monoclinic HfO2 (space group P21/c), Ti on Hf's site next to interstitial N, charge +1
functional: r2SCAN
remark: such values missed their lab check, which had only other elements
initial-state Hf 4f binding-energy shift from the perfect crystal (one atom 3.1 Å from the defect's centre): 0.38 eV
initial-state Hf 4f binding-energy shift from the perfect crystal (one atom 3.3 Å from the defect's centre): 0.36 eV
initial-state Hf 4f binding-energy shift from the perfect crystal (one atom 3.5 Å from the defect's centre): 0.44 eV
initial-state Hf 4f binding-energy shift from the perfect crystal (one atom 3.6 Å from the defect's centre): 0.25 eV

Re diffusion along the (11-21)[1-100] symmetric tilt grain boundary in hcp Ru
functional: RPBE
remark: the same calculation in r2SCAN missed its lab check
segregation energy from its most stable site in bulk Ru (negative if bound): -0.04 eV

titanium disilicide (space group Cmcm, orthorhombic), He bound to the Ti vacancy
functional: RPBE on rescaled r²SCAN geometries
remark: not checked against measurements
log10 of the vacancies per host atom needed to trap half of the He (100 °C): -37.8
log10 of the vacancies per host atom needed to trap half of the He (400 °C): -21.3
log10 of the vacancies per host atom needed to trap half of the He (800 °C): -13.7

interstitial B near the interface of HfO2/SiO2 on Si(001) (model 2), 0.0 Å into the amorphous SiO2 from interface 3, the second interface of SiO2 with HfO2, bonded to 2 O at charge +3, bonded to 2 Hf + 1 O at charge -1
functional: HSE06
remark: one site in one model; a metastable level; includes a wider rearrangement of the stack; not converged with the cell's size; its depth differs with its charge; this method missed its lab check
transition level above valence band of Si (+3/+2): 0.09 eV
transition level below conduction band of Si (+3/+2): 1.04 eV
transition level above valence band of amorphous HfO2 (+3/+2): 2.84 eV
transition level below conduction band of amorphous HfO2 (+3/+2): 2.72 eV
transition level above valence band of amorphous SiO2 (+3/+2): 3.68 eV
transition level below conduction band of amorphous SiO2 (+3/+2): 3.80 eV

nickel disilicide (space group Fm-3m, cubic), Ga impurity, Δμ_i ≤ 0 and vacancy E_f ≥ 0 as the only bounds on the rich limits, no limits from other compounds
functional: PBEsol on r²SCAN geometries
remark: not checked against measurements
equilibrium activation energy of diffusion as an interstitial, from its most stable site (Ni-rich): 5.81 eV
equilibrium activation energy of diffusion as an interstitial, from its most stable site (Si-rich): 5.13 eV

clean (10-10)-oriented GaN surface, C atom (in CH3; bonded to 3 H, and to Ga of the surface) of reacted AlMe2(OiPr) (split into C4H10AlO (on Ga and N) and CH3 (on Ga)), 1.01 nm⁻² coverage
functional: PBEsol ΔSCF on r²SCAN+rVV10 geometries
remark: not checked against measurements; other products may be lower
core-level C 1s binding-energy shift (relative to C bonded to 3 H and Al in gaseous AlMe2(OiPr)): -1.29 eV

amorphous In-Ga-Zn oxide (In:Ga:Zn = 2:1:3), Ga atom (bonded to 4 O; 3.75 Å from the defect) at interstitial H (charge -1; as a hydroxyl; nearest metals In at 2.3 Å, In at 2.5 Å, Zn at 2.5 Å, Zn at 2.6 Å and Zn at 2.7 Å)
functional: LAK on r²SCAN geometries
remark: such values missed their lab check; a learned potential made the glass; metals trap two of the electrons, and in HSE06 such forms are almost never as stable as charge +1
quadrupole coupling C_Q of ⁷¹Ga: 12.8 MHz

Ta(CH3O)4 adsorbed on Al-terminated Al3Ta(110) precovered with 10.8 O per nm², 1.4 nm² cell
functional: rev-vdW-DF2
remark: the surface itself rearranges; the layer rearranges into a lower form than its reference; the layer has a lower arrangement that the search missed
net Bader charge on the adsorbate: -1.41 e
work function change on adsorption: -1.68 eV
highest harmonic wavenumber of the adsorbate: 3038 cm-1

amorphous Ga-Zn oxide (Ga:Zn = 1:1), Zn atom (bonded to 4 O; 2.65 Å from the defect) at interstitial H (charge -1; as a hydroxyl; nearest metals Ga at 2.4 Å, Ga at 2.6 Å, Zn at 2.7 Å, Ga at 2.8 Å and Ga at 2.8 Å)
functional: LAK on r²SCAN geometries
remark: such values missed their lab check; a learned potential made the glass; metals trap two of the electrons; the sign means little, as η is near 1
quadrupole coupling C_Q of ⁶⁷Zn: -24.9 MHz

ZrCp(NMe2)3 adsorbed on bare Cu(100), coverage 0.99 per nm², intact
functional: r²SCAN+rVV10
deformation energy of the surface: 0.53 eV
deformation energy of the adsorbate: 1.12 eV
interaction energy of the deformed adsorbate and surface: -3.47 eV
nonlocal dispersion term of the adsorption energy: -1.24 eV

SiO2(101) (α-cristobalite, 4.9 single silanols/nm²), band of the O-H stretch of hydrogen-bonded OH bonded to Si (the higher in wavenumber of 2 such; one mode per cell) at the reacting site before the step O-Mo(NMe2)3* → O-MoH(NMe2)2* + MeN=CH2 (earlier: Mo(NMe2)4 binds at O-H and loses NMe2 as HNMe2), simulation cell of 1.6 nm²
functional: PBEsol
remark: such values missed their lab check in r2SCAN+rVV10
harmonic wavenumber: 3230 cm-1

the reaction SiH3Cl* → SiH2Cl* + H* on Si-terminated tetragonal MoSi2(112) precovered with 8.1 Cl per nm², 1.24 nm² cell
functional: r²SCAN+rVV10//rev-vdW-DF2
remark: the same calculation in rev-vdW-DF2 missed its lab check on clean surfaces' barriers; the surface itself rearranges; the layer has a lower arrangement that the search missed; the layer rearranges into a higher form than its reference, and a lower one may exist; may include a further rebuilding of the surface
activation barrier from the adsorbed reactant: 1.80 eV

a-GaZnO (Ga:Zn = 1:5), O atom (bonded to 1 Ga and 3 Zn; 2.82 Å from the defect) at an O vacancy (charge 0; the missing O was bonded to 4 Zn; nearest metals Zn at 1.6 Å, Zn at 1.7 Å, Zn at 1.7 Å, Zn at 2.0 Å and Zn at 3.1 Å)
functional: r2SCAN
remark: such values missed their lab check; a learned potential made the glass; the sign means little, as η is near 1
quadrupole coupling C_Q of ¹⁷O: 4.60 MHz
field-gradient asymmetry η: 0.93

cubic indium phosphide (space group F-43m, cubic), Sn–vacancy complex (Sn(In)–V(In)), charge -2, atom: P with 1 Sn at 2.49 Å and 2 In at 2.56 Å, 2.3 Å from the defect
functional: PBEsol ΔSCF on r²SCAN geometries
remark: such values missed their lab check, which had only other elements; one k-point can split like atoms by about 0.3 eV
core-level P 2p binding-energy shift (relative to the perfect crystal): -0.51 eV

surface step SiI3N(C(CH3)(NCH(CH3)2))(CH(CH3)2)* → I* + SiI2N(C(CH3)(NCH(CH3)2))(CH(CH3)2)* on Ni/Si-terminated NiSi (010) (cell setting b < a < c)
functional: r²SCAN+rVV10//rev-vdW-DF2
remark: the same calculation in rev-vdW-DF2 missed its lab check; the surface itself rearranges
energy of the transition state relative to the gas-phase reactant: -0.85 eV

MgO (space group Fm-3m), Hg on Mg's site, net spin 0 μB at charge 0 and 1 μB at charge -1
functional: HISS + one-dimensional multiphonon theory with HSE06 coupling
remark: near or past the s-wave limit, so it only shows fast capture; such values missed their lab check badly, and real capture can be far faster
direct multiphonon capture cross-section at 300 K (electron capture at charge 0): 2.6e-13 cm²